Computed values

We ran r2SCAN+rVV10 on the band of the rock of CH3 bonded to N (the 2nd highest in wavenumber of 3 such; one mode per cell) at the reacting site after the step SiMe3(NMe2) → SiMe3* + NMe2* on clean (100) face of silicon with p(2×2)-ordered buckled dimers (supercell cross-section 1.2 nm²) (remark: the product may have lower forms) and found that its harmonic vibrational frequency is 1150 cm-1 and its ν̃_harm with H replaced by ²H is 918 cm-1.
We ran RPBE at r2SCAN's lattice on the complex formed by a native O interstitial and H in an interstitial position (O(i)–H(i)) in alpha-quartz SiO2 (charge +1, C1 symmetry, local vibrational mode: the highest of 3, mainly a stretch of O-H) (remark: rough, as the stretch pulls hard on its neighbours) and found that its harmonic frequency is 3092 cm-1.